Computed values

gas-phase dissociative ionization e⁻ + PtMe3(NH2) → PtMe3⁺ + NH2 + 2 e⁻ / ωB97M-V//ωB97X-D3(BJ) (remark: not checked against measurements) / 0 K thermochemical threshold energy 9.12 eV
cubic Y2O3 in Ia-3, Ca on Y's site next to F on O's site, charge -1, spin 1/2, on the Y site with 6 O at a mean 2.28 Å, about C1 symmetry, nucleus: F with 1 Ca at 2.30 Å and 3 Y at 2.34 to 2.42 Å, part of the defect, 2.34 Å from the atom with the most spin / DD-PBE0 on HSE06 geometries / Fermi contact hyperfine constant for ¹⁹F 209 MHz / ¹⁹F axial hyperfine parameter (A∥ − a_iso)/2 30.9 MHz / spin density integrated over the atom's Voronoi cell 0.093 electrons
CH₃CH₂OH(a) → CH₂CH₂OH(a) + H(a) on the Rh(111) surface with a preadsorbed fluorine density of 9.9 atoms/nm², 1.01 nm² of surface per periodic cell / rev-vdW-DF2 (remark: this method missed its lab check on clean surfaces' barriers) / intrinsic activation energy of the surface step, from the adsorbed reactant 0.85 eV / activation barrier for the back reaction starting from separately adsorbed products 0.32 eV / transition-state destabilization relative to the clean surface, both energies referenced to the gas (positive = less stable) -0.71 eV
extra Ge atom in organosilicate glass (SiCOH) with one methyl group to three Si, ground-state site in each structural model, averaged over models / HSE06 on r2SCAN geometries (remark: not checked against measurements; the glass is a bond-switching model) / (+2/+1) charge transition level above the VBM 2.61 eV / (+1/0) charge transition level above the VBM 2.75 eV
hydrogen-terminated Si(001)-2×1 surface with SB steps in the rebonded configuration, reaction H* + H* → H2(g) (recombinative desorption) at the two atoms of the upper terrace's last dimer (Si-H and Ge-H), cell cross-section 4.73 nm² parallel to the surface / RPBE//r2SCAN+rVV10 (remark: r2SCAN+rVV10 missed its lab check on barriers) / Ea 2.01 eV / Eb,rev referenced to the adsorbed products 0.63 eV
O_i near the o-Hf₀.₅Zr₀.₅O₂(100)/a-SiO₂ interface, amorphous SiO₂ layer, 4.4 Å away from interface 1, bonded to 2 silicon atom(s) when the charge is 0 and 2 when it is -2 / TASK (remark: one site in one model; the defect moves or rebonds away from this site; the same calculation in HSE06 missed its lab check) / (0/-1) charge transition level above the VBM of orthorhombic Hf₀.₅Zr₀.₅O₂ 2.02 eV
oxygen vacancy (V_O) in the vicinity of the SiO₂/Si(111) interface, a-SiO₂ side, 2.5 Å from interface 2, site with 2 Si nearest neighbors / HISS (remark: one site in one model; the carrier is trapped on other atoms nearby; its rebonding leaves an atom further out short of a bond; the defect moves or rebonds away from this site; the same calculation in HSE06 missed its lab check) / effective correlation energy U_eff at charge state +1 -2.73 eV
product complex of the gas-phase ligand exchange Ru(C2H5)Cp(CO)2 + TiCl4 → RuCpCl(CO)2 + Ti(C2H5)Cl3, singlet state / r2SCAN-D4//ωB97X-D3(BJ) (remark: not checked against measurements) / H_rel (298 K, separated reactants as zero) 36.3 kJ/mol
monoclinic HfO₂(1̄11), bare, reaction SiH3* → SiH2* + H* (further dissociation; following SiH3(NiPr2) → SiH3* + NiPr2*; the grafted Si is bonded to one O of the surface), calculated in a cell of 1.31 square nanometers / r2SCAN+rVV10 (remark: not checked against measurements) / reaction energy (E_products − E_reactants) 0.67 eV / reaction energy (to the product, at the best site found) -0.17 eV
the reaction Co(tmeda)Cl2* + B* → Co(tmeda)Cl* + BCl* on Co(0001), tmeda: tetramethylethylenediamine / harmonic transition-state theory on rev-vdW-DF2 (remark: this method missed its lab check on barriers; a bond is so stretched that an adsorbate may be little more than its pieces; the path may not begin at the reactant's pose; only an estimate, as no saddle converged; further bonds break past the saddle) / log10 of the forward reaction rate per site in s⁻¹ at unit coverages and 200 °C 2.8 / log10 of the forward reaction rate per site in s⁻¹ at unit coverages and 300 °C 4.6 / log10 of the forward reaction rate per site in s⁻¹ at unit coverages and 400 °C 5.9
Si(110), with one H on each top Si atom, etch step (*Si)(*SiH)2SiBr + Br(g) → (*SiH)2SiBr2 + *Si• (Br• breaking the Si-Si back bond), 1.25 nm² cell / RPBE//r2SCAN+rVV10 (remark: r2SCAN+rVV10 missed its lab check on barriers; a barrierless path may exist; a lower path may exist; semilocal DFT tends to lower or remove radicals' barriers; the etchant has already bound at the start; the saddle may be that of another motion; without the halogen atom's spin-orbit coupling) / ETS − E_separated reactants 0.03 eV
MoI4 adsorbed on Mo(110) precovered with 10.7 Si per nm², 1.12 nm² cell / r2SCAN+rVV10//rev-vdW-DF2 (remark: the same calculation in rev-vdW-DF2 missed its lab check on clean surfaces; an adsorbed state may be short-lived) / adsorbate binding energy (negative = attractive) -3.14 eV
first transition state in the aqueous acid hydrolysis of the In-As bond of In(OH)₂(H₂O)-AsH₂ (a cluster model of InAs) with H₃O⁺, 1 further explicit water, etchant at 1 mol/L, hydrolysis; at this point: 3 H transfers / B3LYP-D4/C-PCM / indium–arsenic separation along the bond to the leaving group 2.576 Å / imaginary frequency magnitude 1014 1/cm
rhombohedral LaAlO3 in R-3c, vanadium (V, which isn't a vacancy) on Al's site, net spin 0 μB at charge +2 and 1 μB at charge +1 / DD-r2SCAN (remark: such barriers missed their lab check, and real ones can be far lower) / height of the crossing point above the initial-state minimum in the configuration coordinate diagram, hole capture at q = +1 0.22 eV / hole capture barrier from Marcus theory (initial charge state +1) 0.19 eV
ScAl in No. 221, sodium diffusing by the vacancy mechanism, substitutional on the Al site, paired with V_Al / r²SCAN (remark: this method missed its lab check; the whole cell distorts, so it may depend on the cell's size; an upper bound) / diffusion activation energy at constant vacancy concentration 2.93 eV
amorphous 2:3:1 indium-gallium-zinc oxide, O atom (bonded to 1 In, 1 Ga and 1 Zn at 1.89 to 2.07 Å), sample 5, generated by quenching, no defect introduced / HSE06 on r2SCAN geometries (remark: such values missed their lab check; a learned potential made the glass) / ¹⁷O C_Q 5.06 MHz